Simulation summary

compound  system  functional  remark  quadrupole coupling C_Q of ¹⁷O [MHz]  field-gradient asymmetry η
underdense amorphous InGaZnO₄ of density 5.24 g/cm³  O atom (of a hydroxyl; neighbours In at 2.12 Å (which has 4 O), In at 2.41 Å (6 O), In at 2.58 Å (5 O); H at 1.006 Å; 1.01 Å from the defect) at an O vacancy holding two H (charge +2; as one H on metal and a hydroxyl; the missing O was bonded to 2 Ga and 1 Zn; nearest metals Ga at 1.9 Å, Ga at 1.9 Å, Zn at 2.6 Å, In at 3.6 Å and Ga at 3.8 Å)  r2SCAN meta-GGA  such values missed their lab check; a learned potential made the glass  -3.79  0.67